1. PdAu2Zn2 intermetallic (R-3m): r²SCAN ωp 6.9 eV, rms electron speed at EF 1.19 ×10⁶ m/s, N_↑(EF) + N_↓(EF) 0.20 per eV per atom, electron–phonon mass-enhancement parameter λ 0.31, transport EPC parameter 0.36, phonon energy at which the cumulative transport electron-phonon coupling reaches half its total 5.5 meV
2. Sc3As2Te (I4/mmm): PBEsol with spin–orbit coupling plasma frequency along the a axis 4.0 eV, plasma frequency ωp along c 3.8 eV
3. L10 PdZn: r²SCAN ωp 7.4 eV, rms electron speed at EF 1.20 ×10⁶ m/s, N_↑(EF) + N_↓(EF) 0.20 per eV per atom, electron–phonon mass-enhancement parameter λ 0.18, transport EPC parameter 0.20, phonon energy at which the cumulative transport electron-phonon coupling reaches half its total 13 meV
4. molybdenum carbide Mo2C (Pnnm): r²SCAN ωp 6.1 eV, rms electron speed at EF 0.55 ×10⁶ m/s, logarithmic average phonon frequency ω_log 24 meV, λ-weighted rms phonon frequency √⟨ω²⟩ 33 meV, λ⟨(ħω)²⟩ 830 meV², phonon energy at 50% of the integrated e-ph coupling strength λ 21 meV